CaYO(BO3) [Pnma] was studied in r²SCAN, where its magnetic moment equals 0.0 μB/atom.
tetragonal Ga2CsF7 [P4/mmm] was studied in r²SCAN, where its magnetic moment equals 0.0 μB/atom.
Within r²SCAN, tetragonal Ta4TiC5 [I4/m] is found to have a magnetic moment of 0.0 μB/atom.
orthorhombic CsHF2 [Pmn21] was studied in r²SCAN, where its magnetic moment equals 0.0 μB/atom.
Within r²SCAN, tetragonal Pt2Mg2Na [I4/mmm] is found to have a magnetic moment of 0.0 μB/atom.
monoclinic TiZn2O4 [Cc] was studied in r²SCAN, where its magnetic moment equals 0.0 μB/atom.
Tl4O [P-3m1] was studied in r2SCAN+rVV10, where its magnetic moment equals 0.0 μB/atom.
Within r²SCAN, Ta2AlC MAX phase [P63/mmc] is found to have a magnetic moment of 0.0 μB/atom.